{"formula": "bixbyite diindium trioxide", "sg": "Ia-3", "case": "complex of Zr on the In site and F at an interstitial site, charge +1, spin 1/2, on the In site with 6 O at a mean 2.19 Å, about C1 symmetry, nucleus: In with 6 O at 2.11 to 2.24 Å, 4.62 Å from the atom with the most spin", "xc": "r2SCAN on HSE06 geometries", "remark": "a lower, rearranged state exists; the isotropic part lacks core polarization", "indium-115 isotropic HFC constant [MHz]": -40.5, "anisotropic ¹¹⁵In hyperfine interaction constant b (A∥ = a + 2b) [MHz]": 1.78}